* YIr<sub>3</sub>B in No. 221: r²SCAN+rVV10 rigidity modulus 120 GPa, Young modulus 308 GPa
* W2IrB2 in Pnnm: Meep, on r²SCAN photomask dense-line image contrast 94.4 %, mask's best-focus shift between two pitches 5.6 nm
* ZrSi<sub>2</sub>O<sub>6</sub> in No. 15: G0W0 with spin-orbit coupling theoretical energy gap 8.28 eV
* Ni<sub>2</sub>Nb<sub>3</sub>SbO<sub>12</sub> in No. 35: r²SCAN+U theoretical energy gap 2.91 eV
* ordered Sc<sub>0.5</sub>Al<sub>2.5</sub>N<sub>2</sub> in No. 156: r2SCAN density ρ 3.10 g/cm^3, E<sub>coh</sub> per atom 5.35 eV/atom, electronic DOS g(E<sub>F</sub>) 0.136 per eV per atom
* KMgAs in No. 129, temperature: 300: r2SCAN maximum directional lattice thermal conductivity at 300 K from the Boltzmann transport equation with r2SCAN 5.86 W/m-K, isotope-pure κ<sub>ph</sub> at T = 300 K, averaged over directions (BTE, r2SCAN) 4.62 W/m-K, 4ph scattering rate Γ<sub>4ph</sub> normalised by the total rate for heat-carrying modes at 300 K (BTE with r2SCAN force constants) 12.3 %, cutoff MFP giving half of the total lattice thermal conductivity at 300 K by the BTE with the r2SCAN meta-GGA 22.4 nm, phononic thermal conductivity κ<sub>ph</sub> parallel to the crystallographic a axis at 300 K from the BTE at the r2SCAN level 5.86 W/m-K, BTE-calculated b-direction phonon thermal conductivity κ<sub>ph</sub> at 300 K in r2SCAN 5.86 W/m-K
* Ta9IrSb2 in P-4m2: r²SCAN+rVV10 magnetic moment per atom 0.00 μB/atom
* ordered TlIn<sub>0.5</sub>Ga<sub>0.5</sub>Te<sub>2</sub> in No. 125: r²SCAN+rVV10 density ρ 7.20 g/cm^3, decomposition energy (negative if stable) 6 meV/atom, E<sub>coh</sub> per atom 3.00 eV/atom
* Sr2LaN2 in R-3m: vdW-DF-cx magnetic moment per atom 0.00 μB/atom
* Cu<sub>2</sub>Ta<sub>4</sub>O<sub>11</sub> in No. 9: r²SCAN+U density ρ 8.15 g/cm^3, decomposition energy (negative if stable) 46 meV/atom
* Zn3AlSbTe3 in Pmn21: r2SCAN theoretical direct band gap 1.64 eV
* SrFeCuAs2 in Cccm: r2SCAN largest atomic magnetic moment 2.93 Bohr magnetons, net magnetization 0.00 T, magnitude of the spin polarisation of the Fermi-level density of states 0.00 %, energy of the lowest non-ferromagnetic order relative to the ferromagnetic state -157 meV per magnetic atom
* Y<sub>2</sub>BeSi<sub>3</sub> in No. 191: r2SCAN rigidity modulus 78 GPa, Young modulus 185 GPa
* ordered Cd<sub>0.5</sub>Zn<sub>0.5</sub>As<sub>2</sub> in No. 22: r²SCAN+rVV10 density ρ 5.76 g/cm^3, decomposition energy (negative if stable) 29 meV/atom, E<sub>coh</sub> per atom 2.68 eV/atom
* Re<sub>7</sub>Pt in No. 187: r2SCAN formation energy from the elements -0.10 eV/atom
* Cu<sub>5</sub>Al<sub>9</sub>TiS<sub>20</sub> in No. 166: r²SCAN, from the Fermi surface mean intraband plasma frequency 2.13 eV
* Pd<sub>3</sub>Se<sub>4</sub> in No. 12, (001) face: r²SCAN+rVV10 electron work function 5.46 eV
* chalcopyrite-type CuPN<sub>2</sub>: r2SCAN formation energy from the elements -0.23 eV/atom
* LiY<sub>2</sub>Mg<sub>2</sub>AlB<sub>12</sub> in No. 25: r2SCAN magnetic moment per atom 0.00 μB/atom
* NdGeTaO<sub>6</sub> in No. 149: r²SCANh density ρ 7.11 g/cm^3, decomposition energy (negative if stable) 56 meV/atom
* Fe<sub>3</sub>Co<sub>3</sub>Ni<sub>2</sub> in No. 166: r2SCAN bulk elastic modulus 196 GPa
* Ta<sub>3</sub>WNi<sub>4</sub>B<sub>4</sub> in No. 25: r2SCAN density ρ 12.85 g/cm^3, decomposition energy (negative if stable) 51 meV/atom, E<sub>coh</sub> per atom 6.82 eV/atom, electronic DOS g(E<sub>F</sub>) 0.25 per eV per atom
* ordered In<sub>0.5</sub>Al<sub>0.5</sub>Te in No. 160: r²SCAN+rVV10 formation energy from the elements -0.43 eV/atom
* ordered BeTe<sub>0.5</sub>Se<sub>0.5</sub> in No. 33: DD-RSH-CAM with spin-orbit coupling theoretical energy gap 3.50 eV